Computed values

- (101)-oriented alpha-cristobalite SiO₂ with 4.9 Q3 Si-OH surface sites per nm², band of the O-H stretch of OH bonded to Ga (one mode per cell) at the reacting site after the step Ga-O-H* + HfCl4 → Ga-O-HfCl3* + HCl (earlier: GaMe3 binds at O-H and loses Me as CH4, then H2O replaces the grafted group's Me with OH, releasing CH4 (twice)), computational cell 1.6 nm² in area: rev-vdW-DF2 (remark: the product may have lower forms) mean internuclear distance r of the bonds taking part in the stretch 0.971 Å